DFT results

Task: estimate the r²SCAN result for CoFe4IrSi2 (space group No. 115).
Answer: volume 11.5 Å³/atom

Task: estimate the r2SCAN+rVV10 result for Cd2MgS4Sn (space group No. 44).
Answer: density 4.092 g/cm³, mean distance to the nearest neighbour 2.543 Å, lattice constant a 7.055 Å, lattice constant b 7.057 Å, lattice constant c 8.087 Å and mean distance from the S site to its 4 nearest neighbours 2.601 Å